DFT results

GeGa2Se2Te2 in R-3m by MACE-MPA-0 (machine-learned potential) (remark: doubtful: it includes the strain energy of another functional's geometry) => formation energy from the elements -0.11 eV per atom
15R-SiC in R3m, -0.75% biaxial strain in the (0001) plane by BLYP => hole effective mass m<sub>h</sub>* harmonically averaged over directions 0.754 m_e; vs experimental value: unstrained SiC (phase not stated): hole mass = 1 m_e (mean value)